DFT results

[LDA] Zr-site-substituted SrZrO3 in the perovskite structure (6 Hf per 8 f.u.), one quasi-random cell, stress-free (remark: not checked against measurements): energy measured from the phase-separated perovskites 0.25 SrZrO3 + 0.75 SrHfO3 = 0.6 meV per formula unit